According to MS-PBEl, the neutral C interstitial in LaRhPdSbAs (P4/nmm) (30-atom supercell) has a density of states within about 0.4 eV of the Fermi level of 0.427 states/eV per atom.

At the r2SCAN-L level, ζ-Cu10Sn3 (P63/m) shows a density of states within about 0.4 eV of the Fermi level of 0.225 states/eV per atom.

According to DFT (LDA), AuCu4In (F-43m) has a density of states within about 0.4 eV of the Fermi level of 0.330 states/eV per atom.

According to DFT-PBEsol, La substituting for Y in YTaN2 (P63/mmc) (1 in 8) has a density of states within about 0.4 eV of the Fermi level of 0.069 states/eV per atom.

At the DFT (LDA) level, a neutral Sc-on-Ga antisite (14-fold site) in ScCoGa3 (Pm-3m) (30-atom supercell) shows a density of states within about 0.4 eV of the Fermi level of 0.594 states/eV per atom.

At the DFT-PBEsol level, a neutral Mg-on-Sc antisite in SrMg2ScAu4 (R-3m) (32-atom cell) shows a density of states within about 0.4 eV of the Fermi level of 0.497 states/eV per atom.

According to DFT (r2SCAN), a neutral Si-on-Cu antisite in Sr2Ir2CuSi3 (Amm2) (32-atom supercell) has a density of states within about 0.4 eV of the Fermi level of 0.348 states/eV per atom.

According to DFT (r2SCAN), VMoGe4 (Cmmm) has a density of states within about 0.4 eV of the Fermi level of 0.370 states/eV per atom and an energy of mixing from MoGe2 and VGe2 in the I4/mmm structure of 0.879 meV/atom.

At the DFT-PBEsol level, Y3Pd2Cd4 (C2/m) shows a density of states within about 0.4 eV of the Fermi level of 0.483 states/eV per atom.

According to hybrid DFT (HSE06), Zr3Pt2NiAl3 (P-62m) has a density of states within about 0.4 eV of the Fermi level of 0.254 states/eV per atom.

According to hybrid DFT (HSE06), Cr substituting for V in VMo7 (P4/mmm) (1 in 4) has a density of states within about 0.4 eV of the Fermi level of 0.420 states/eV per atom.

At the rMS-RPBEl level, Rh3Cu3Ni2 (Amm2) shows a density of states within about 0.4 eV of the Fermi level of 1.197 states/eV per atom, a spin polarisation near the Fermi level of -20.91 % and a largest spin moment on one atom of 0.651 μB.

At the DFT-PBEsol level, Ba4GaO (Pmn21) shows a density of states within about 0.4 eV of the Fermi level of 0.933 states/eV per atom.

At the r2SCAN+SOC level, a neutral Si vacancy (9-fold site) in YRh6Si4 (P-6m2) (33-atom supercell) shows a density of states within about 0.4 eV of the Fermi level of 0.450 states/eV per atom.

According to DFT (r2SCAN), a substitutional Mn impurity at the Ir site in Ir4Ni (C2/m) (1 out of 24) has a density of states within about 0.4 eV of the Fermi level of 1.007 states/eV per atom, a spin polarisation near the Fermi level of -8.34 %, a net spin moment of the cell of 9.83 μB and a largest spin moment on one atom of 3.557 μB.

At the OFR2 level, a substitutional Ga impurity at the Pt site in L1₂-ordered Pt3Ag (16.7% Ga-doped) shows a density of states within about 0.4 eV of the Fermi level of 0.563 states/eV per atom.

At the N12 level, Ti4AuZn (P4/mmm) shows a density of states within about 0.4 eV of the Fermi level of 0.882 states/eV per atom.

According to optB88-vdW, MoN (P63/mmc) (remark: doubtful: the average over energy may be far from the value at the Fermi level itself, and can even change the other way) has a density of states within about 0.4 eV of the Fermi level of 0.418 states/eV per atom.

According to SCAN, HfCo2 (Fd-3m) has a density of states within about 0.4 eV of the Fermi level of 1.263 states/eV per atom.

At the hybrid DFT (HSE06) level, the neutral B interstitial in La2Pd2Au3 (C2/m) (28-atom supercell) shows a density of states within about 0.4 eV of the Fermi level of 0.422 states/eV per atom.

According to SCAN, PbSiC2 (Amm2) has a density of states within about 0.4 eV of the Fermi level of 0.218 states/eV per atom.

According to DFT-PBEsol, a neutral Si-on-Sn antisite in SnSi5CGe5 (Pmm2) (48-atom cell) has a density of states within about 0.4 eV of the Fermi level of 0.136 states/eV per atom.

According to optPBE-vdW, a substitutional vanadium impurity at the Nb site in Hf4NbC4 (I4/m) (1 out of 4) has a density of states within about 0.4 eV of the Fermi level of 0.406 states/eV per atom, a spin polarisation near the Fermi level of 6.40 %, a net spin moment of the cell of 1.448 μB and a largest spin moment on one atom of 1.098 μB.

At the DFT (LDA) level, a substitutional Sc impurity at the Co site in delafossite PdCoO2 (1 out of 7) shows a density of states within about 0.4 eV of the Fermi level of 0.415 states/eV per atom.

According to hybrid DFT (HSE06), a substitutional Hf impurity at the Cu site in Cu3Sn (P63/mmc) (1 out of 18) has a density of states within about 0.4 eV of the Fermi level of 0.224 states/eV per atom.

At the MGGAC level, a neutral Co-on-Y antisite in Y3CoAl3Sn2 (P31m) (27-atom supercell) shows a density of states within about 0.4 eV of the Fermi level of 0.268 states/eV per atom, a spin polarisation near the Fermi level of 0.36 %, a net spin moment of the cell of 2.061 μB and a largest spin moment on one atom of 1.825 μB.

According to hybrid DFT (HSE06), a neutral Ba vacancy in Ba2PtInO6 (Fm-3m) (30-atom supercell) has a density of states within about 0.4 eV of the Fermi level of 0.463 states/eV per atom.

At the optB88-vdW level, Hf6VAs2 (P31m) shows a density of states within about 0.4 eV of the Fermi level of 0.760 states/eV per atom.

At the optB88-vdW level, a substitutional Ca impurity at the Lu site in LuCuIn (P31m) (1 out of 9) shows a density of states within about 0.4 eV of the Fermi level of 0.444 states/eV per atom.

According to DFT (LDA), NbAuAl2 (P4/mmm) has a density of states within about 0.4 eV of the Fermi level of 0.399 states/eV per atom.

According to r2SCAN+SOC, Au6Ag2Ge (Cmmm) (remark: doubtful: the cell's symmetry or starting geometry may have kept it from a lower structure) has a density of states within about 0.4 eV of the Fermi level of 0.328 states/eV per atom.

At the DFT-PBEsol level, Mg substituting for Mn in PtMn (P4/mmm) (1 in 16) shows a density of states within about 0.4 eV of the Fermi level of 0.614 states/eV per atom, a spin polarisation near the Fermi level of 6.25 %, a net spin moment of the cell of 4.035 μB and a largest spin moment on one atom of 3.568 μB.